Simulation summary

We ran ωB97M-V without VV10//ωB97X-D3(BJ) on gaseous Ni(PF3)4 (name: tetrakis(trifluorophosphine)nickel) and found that its electric dipole moment is 0.01 D.
We ran ωB97M-V//r2SCAN+rVV10 on CF2 adsorbed on amine-functionalized monoclinic HfO2(001) with bridging NH2 and bridging OH at 3.8 and 3.8 per nm², respectively (adsorbed without dissociation, 0.95/nm²) (remark: not checked against measurements; the surface is metastable, as it has a lower form; at best metastable, as a reacted form is lower in r2SCAN+rVV10; a bond of the surface opens) and found that its adsorption energy E_ads (negative = exothermic) is -1.32 eV.
When the Te_Si–Au_Si center in Si-I (overall spin moment 2 μB when the defect charge is +1, 1 μB when it is 0) is calculated with DFT-r2SCAN (remark: the spin is unsure; such energies were too low in their lab check), the Eem for electron capture at q = +1 (vertical, if radiative) is 0.38 eV, the vertical electron photoionization energy of the defect in charge state 0 is 0.62 eV, the vertical transition energy for radiative hole capture, initial charge state 0 is 0.15 eV and the vertical photoionisation energy for hole release from charge state +1 is 0.40 eV.
We ran transition-state theory on optB88-vdW//r2SCAN+rVV10 on the reaction [C5H4N]* + Hf(MeCp)2Me(OMe) → Me* + [C5H4N]Hf(MeCp)2(OMe)* (Hf(MeCp)2Me(OMe) = methoxo(methyl)bis(methylcyclopentadienyl)hafnium) at a full inhibitor layer of pyridine (bound by pyridine → C5H4N* + ½ H2; 4.7 per nm²) on clean W(110) surface (lateral cell area 1.48 nm², under 10 Pa of gas) (remark: not checked against measurements; from a constrained structure, not a true saddle; with estimated vibrations) and found that its log k (base 10, k in s⁻¹) for the surface reaction from the adsorbed state at 250 °C is -31.8.
We ran r2SCAN+rVV10 on acetylacetone (enol) adsorbed on dried amorphous SiO2, with strained, exposed Si and 1.4 free OH per nm² (coverage 0.69 per nm², intact) (remark: one small patch, and a learned potential made the glass; the surface is metastable, as it has a lower form; at best metastable, as a reacted form is lower in r2SCAN+rVV10) and found that its net atoms-in-molecules (Bader) charge on the adsorbate is 0.00 e and its ΔE_vac on adsorption is -0.71 eV.
We ran binary-encounter-Bethe (BEB) theory on Hartree-Fock orbitals with an ωB97M-V threshold on gaseous BiMe (name: methylbismuth) (remark: not checked against measurements) and found that its total ionisation cross section σ_ion for 50 eV electrons is 8.89 Å², its total ionisation cross section σ_ion for 70 eV electrons is 8.65 Å², its total ionisation cross section σ_ion for 100 eV electrons is 7.85 Å², its total ionisation cross section σ_ion for 200 eV electrons is 5.67 Å², its total ionisation cross section σ_ion for 500 eV electrons is 3.11 Å² and its total ionisation cross section σ_ion for 1000 eV electrons is 1.83 Å².
We ran DFT-HSE06 on a Hf_In center in c-In2O3 (24d Wyckoff site with 6 oxygen neighbors, average site–O distance 2.19 Å) (remark: a further charge may be stable; this method missed its lab check) and found that its max. stable charge state q is 1 e and its lowest value of q among the stable charge states is 0.00 e.
We ran LAK on r2SCAN geometries on an O atom (bonded to 3 In and 1 Ga at 2.11 to 2.17 Å) in amorphous InGaZnO4 cooled from the melt at 270 K/ps (non-defective cell, melt-quench realization 4) (remark: such values missed their lab check; a learned potential made the glass) and found that its nuclear quadrupole coupling constant C_Q of ¹⁷O is -1.28 MHz.
When the reaction Zr(NMe2)4 → C8H23N4Zr* + H* (by C-H scission, on the surface's metal atoms; Zr(NMe2)4 = tetrakis(dimethylamido)zirconium) at a full inhibitor layer of butanethiol (bound by BuSH → C4H9S* + ½ H2; 5.6 per nm²) on clean TiN(100) (slab cell with a surface area of 1.78 nm²) is calculated with r2SCAN+rVV10 (remark: not checked against measurements; from a constrained structure, not a true saddle; the inhibitors move aside, over an unknown barrier; the reference layer relaxed to a lower form), the apparent barrier (transition state vs. separated reactants) is 4.21 eV, the activation energy from the adsorbed state is 4.77 eV and the change in transition-state energy due to the inhibitor (inhibited − uninhibited, most favorable site on each) is 6.50 eV.
When the etch step NF3(g) → 3 F (each on 1 Al) + N (on 1 Al and 1 N) (NF3 breaking its N-F bond) on clean AlN(10-10) surface (0.93 nm² slab model) is calculated with HSE06-D3(BJ)//r2SCAN+rVV10 (remark: not checked against measurements), the energy of adsorption before reaction (negative = favourable) is -0.47 eV and the reaction energy from separated reactants to product is -10.34 eV.
We ran r2SCAN ΔSCF on r2SCAN+rVV10 geometries on a Cl atom (bonded to Hf; accepting an H bond from O; Cl-Hf 2.50 Å) of intact adsorbed HfCl4 on amorphous Al2O3 with 7.2 OH groups/nm² (adsorbed at a surface density of 0.90 × 10¹⁴ per cm²) (remark: its lab check passed, but had no case like this; one small patch, and a learned potential made the glass; the surface is metastable, as it has a lower form; a bond of the surface opens) and found that its Cl 2p3/2 binding energy (referenced to the vacuum level of the adsorbate-free surface, calibrated to one measured line) is 203.46 eV.
When the etch step (*Ge)(*GeH)2GeH + HF(g) → (*GeH)2GeHF + *GeH (HF breaking the Ge-Ge back bond) on H/Ge(110) at a coverage of one H on every top-layer Ge atom (1.36 nm² slab model) is calculated with r2SCAN+rVV10 (remark: this method missed its lab check on barriers), the activation barrier relative to the adsorbed reactants is 1.73 eV, the E(TS) − E(separated reactants) is 1.58 eV and the ΔE‡_rev is 1.38 eV.
When strontium-doped tetragonal ZrO2 (space group P42/nmc) with Sr on 9.38% of its cation sites and compensating vacancies on 4.69% of its O sites (stress-free, Zr29Sr3O61 SQS supercell, one configuration) is calculated with DFT-r2SCAN (remark: the same calculation in r2SCAN+rVV10 missed its lab check; the tetragonal cell is distorted, and is tetragonal only on average; the cell is held, and may deform if free; nearer to cubic than to tetragonal), the mean static dielectric constant at fixed strain is 37.5, the lowest eigenvalue of the clamped static dielectric tensor is 27.5, the ε2^S (static, ε1^S ≤ ε2^S ≤ ε3^S, principal values) is 29.4 and the maximum principal static dielectric constant, strain-clamped is 55.7.
We ran LAK ΔSCF on r2SCAN geometries on a Hf atom (bonded to 6 O at 1.99 to 2.36 Å; 2.7 Å into the monoclinic HfO2(001) from the electrode's outer plane) in a stack of MIM structure with a monoclinic HfO2(001) dielectric and TiN(111) electrodes (remark: atoms' shifts narrowly missed their lab check; one small model of the interface; a final state screened by an electron from the metal, up to 1 eV under the poorly screened one; the oxide's binding energies are probably too high) and found that its Hf 4f XPS binding energy difference (solid vs. Fermi level minus gas-phase HfF4 vs. vacuum level) is -8.62 eV.
We ran r2SCAN-D4//ωB97X-D3(BJ) on the gas-phase dissociative ionization e⁻ + MoMeF4 → MoMeF3⁺ + F + 2 e⁻ (remark: not checked against measurements) and found that its thermodynamic threshold (T = 0 K) is 12.90 eV.
When hydrolysis of the Ge–Si bond in the SiGe cluster model GeHF2-SiH3 by H2O in aqueous solution (associative pathway in pure water, 3 extra explicit H2O) is calculated with ωB97M-V/C-PCM//B3LYP-D4 (remark: this method missed its lab check), the Gibbs energy change ΔG for forming the prereaction complex from the separated reactants at 25 °C is 13.6 kJ mol⁻¹, the G(TS1) − G(separated reactants) for Ge–O bond formation with H transfer at 25 °C is 65.8 kJ mol⁻¹, the free energy ΔG of the reaction intermediate referenced to infinitely separated reactants (adduct, 25 °C) is 39.8 kJ mol⁻¹, the ΔG(separated reactants → TS2) for Ge–Si bond cleavage with transfer of hydrogen at 25 °C is 177.3 kJ mol⁻¹ and the Gibbs free energy change from the separated reactants to the product complex at 25 °C is -1.1 kJ mol⁻¹.
When Mo(CH3NCH2)(N(CH3)2)3 adsorbed on Mo/N-terminated β-Mo2N(001) is calculated with rev-vdW-DF2, the adsorbate C–H bond length is 1.16 Å, the maximum Mo-N bond length within the adsorbate is 2.23 Å and the maximum C-N bond length within the adsorbate is 1.47 Å.
When the reaction PF2* → PF* + F* on Rh(111) is calculated with rev-vdW-DF2 (remark: not checked against measurements), the ΔEr (each adsorbed species calculated separately) is 0.37 eV.
We ran DD-PBE0 on HSE06 geometries on a N_O center in bixbyite Y2O3 (charge +3, spin 1, about C1 symmetry, nucleus: Y with 5 O at 2.12 to 2.28 Å and 1 N at 2.68 Å, 2.68 Å from the atom with the most spin) (remark: this charge is never the stable one) and found that its spin-up minus spin-down electron count in the atom's Voronoi cell is 0.011 electrons.
When W(CO)6 on an otherwise clean Ru(0001) surface (adsorbed without dissociation, 0.99/nm²) is calculated with r2SCAN+rVV10 (remark: at best metastable, as a reacted form is lower in r2SCAN+rVV10), the net atoms-in-molecules (Bader) charge on the adsorbate is -1.33 e and the ΔΦ is 0.15 eV.
When ion-pair production in the gas phase (e + V(SH)3 → V(SH)2⁺ + SH⁻ + e) is calculated with B2GP-PLYP-D3(BJ)//ωB97X-D3(BJ) (remark: not checked against measurements; spin-contaminated), the thermodynamic threshold (T = 0 K) is 8.76 eV.
We ran DFT-r2SCAN on the (30-32)[1-210] symmetric tilt grain boundary in hcp Os (remark: not checked against measurements) and found that its ideal work of separation referenced to relaxed pristine surfaces is 5.56 J m⁻² and its ideal brittle fracture energy of the perfect lattice on the GB planes is 7.65 J m⁻².
We ran DFT-r2SCAN on a Zn atom (bonded to 5 O; to 4 O without the defect; 2.73 Å from the defect) at interstitial H (charge +1; as a hydroxyl; nearest metals Zn at 2.5 Å, In at 2.7 Å, Zn at 2.7 Å, In at 2.8 Å and Zn at 2.8 Å) in In-Ga-Zn oxide (amorphous, 3:1:1 metal atomic ratio) (remark: not checked against measurements; a learned potential made the glass; without the cell's charged background, about 0.2 eV higher per unit of positive charge; with the core hole its sign may differ) and found that its initial-state ΔBE(Zn 1s) vs. the Zn mean in the defect-free film is -0.07 eV and its Zn 1s binding energy shift without final-state effects, relative to the same atom in the absence of the defect is -0.03 eV.
When Ni/Si-terminated NiSi(010) with one Ni atom 5.0 Å below the surface replaced by O (lattice constants ordered b < a < c, oxygen displaced from the site upon relaxation) is calculated with BEEF-vdW on rescaled rev-vdW-DF2 geometries (remark: the same calculation in rev-vdW-DF2 missed its lab check on pure metals), the substitutional incorporation energy of O from H2O gas, with H2 released and the displaced Ni placed in ferromagnetic solid Ni is 2.42 eV.